Simulation summary

Na3Li3Fe2F12 [Ia-3d]
functional: HSE06 hybrid DFT
computed Eg (direct): 5.41 eV

Rh5PdGa6 [Immm]
functional: r2SCAN meta-GGA
⟨V_Bader⟩(Rh): 16.4 Å^3
⟨V_Bader⟩(Pd): 16.0 Å^3
⟨V_Bader⟩(Ga): 11.1 Å^3